Task: estimate the DFT (r2SCAN) result for the (10-10) surface of ZnNiTe2 (space group P-3m1) (7.3 Å film).
Answer: N(E) within ~0.2 eV of E_F 0.462 states/eV per atom

Q: What does PBE+D4 give for neutral antisite arsenic on the gallium sublattice (As_Ga) (site 1 of 3) in ordered Ga0.75Al0.25As (space group No. 1) (supercell size: 32 atoms, reference: pure elements) (remark: doubtful: it includes the strain energy of another functional's geometry)?
A: The energy of formation is 1.89 eV.